DFT results

| formula | space group | case | method | remark | result |
|---|---|---|---|---|---|
| hydroxylated ZnO(10$\bar{1}$0) surface of wurtzite with 3.0 terminal OH, 3.0 bridging OH and 3.0 H$_{2}$O molecules per nm² | - | N atom (in C8H24N4Ta; bonded to 2 C and Ta; one of 4 alike) of the adsorbed product of the step O-H* + Ta(NMe2)5 → O-Ta(NMe2)4* + HNMe2, coverage 0.75 per nm² | r2SCAN ΔSCF on r2SCAN+rVV10 geometries | not checked against measurements; the product may have lower forms | nitrogen 1s core-level binding-energy shift relative to N bonded to 2 C and Ta in gaseous Ta[N(CH3)2]5, mean of 5 atoms of this kind -0.69 eV; initial-state component of the N 1s core-level shift (CLS) with respect to N bonded to 2 C and Ta in the free Ta(NMe2)5 molecule, averaged over the 5 such atoms 0.07 eV; final-state contribution to the N 1s core-level shift vs. N bonded to 2 C and Ta in gas-phase Ta(NMe2)5, averaged over 5 such atoms -0.76 eV |
| β-Ga2O3 | C2/m | interstitial C, charge +4 | GGA-PBEsol | rough, as a distortion around the defect is nearly unstable | on-site spring constant k$_{min}$ of carbon in the most compliant direction 18.7 eV/Å²; intermediate principal on-site spring constant k$_{mid}$ of carbon 56.5 eV/Å²; largest eigenvalue of the on-site force-constant matrix of C 78.6 eV/Å² |
| amorphous In-Ga-Zn oxide (In:Ga:Zn = 4:1:1) | - | In atom (neighbours O at 2.07, 2.14, 2.14, 2.17 and 2.26 Å; nearest metal In at 3.25 Å; 2.89 Å from the defect) at interstitial H (charge +1; as a hydroxyl; nearest metals Ga at 2.7 Å, In at 2.7 Å, In at 2.8 Å, In at 2.9 Å and In at 3.0 Å) | LAK on r2SCAN geometries | such values missed their lab check, which had only other elements; a learned potential made the glass; includes a lasting rearrangement of the glass | C_Q(¹¹⁵In) -253 MHz; asymmetry parameter η of the electric field gradient tensor 0.82 |
| monoclinic ZrO$_{2}$ | P2$_{1}$/c | complex of a H interstitial and an Y atom occupying a Zr lattice site, charge -1, spin 1/2, about C1 symmetry, nucleus: Zr with 7 O at 2.03 to 2.29 Å, 3.32 Å from the atom with the most spin | HSE | this charge is never the stable one | local spin population from Voronoi analysis 0.045 electrons; site-projected net spin of s character (PAW sphere) 0.003 electrons; d-projected spin magnetization within the atom's PAW sphere 0.030 electrons |